Computed values

Calculations on the (100) face of tetragonal lithium lutetium chloride (Li<sub>2</sub>LuCl<sub>5</sub>) in I4/m (8.1 Å film) with PBE (remark: doubtful: it includes the strain energy of another functional's geometry) yield an E<sub>surf</sub> of 0.31 J/m^2. Calculations on the (10-10) face of C14 Laves phase Be<sub>2</sub>Cr (7.3 Å film) with vdW-DF-cx (remark: doubtful: it includes the strain energy of another functional's geometry) yield an E<sub>surf</sub> of 4.07 J/m^2.